Calculated properties

## TmHO (space group F-43m)
r2SCAN results
nearest neighbours (Tm–H): 2.24 Å
nearest neighbours (Tm–O): 2.24 Å

## nitrochlorobenzene (C₆H₄O₂NCl) (space group #2)
r2SCAN+rVV10 results
quadrupole coupling size (Cl): 67.0 MHz
highest NQR line (Cl): 33.7 MHz

## Cd₂GeSe₄ (space group #82)
r2SCAN+rVV10 shifted to the HSE06 gap results
calculated onset above band gap: 0.05 eV
onset of direct absorption at 10 per μm: 2.89 eV
direct absorption at 589 nm: 2.5 per μm
efficiency of an ideal solar cell 0.5 μm thick by direct absorption: 22.5 %

## ZrCu₂Ge₂ (space group #139)
r2SCAN results
unscreened plasma energy of free electrons: 4.29 eV
least unscreened plasma energy over polarisations: 4.11 eV
lowest plasmon: 16.95 eV
plasmonic quality −ε1/ε2 at 633 nm: 0.09
sunlight absorbed by an opaque piece: 41 %
daylight through a 10 nm film: 22 %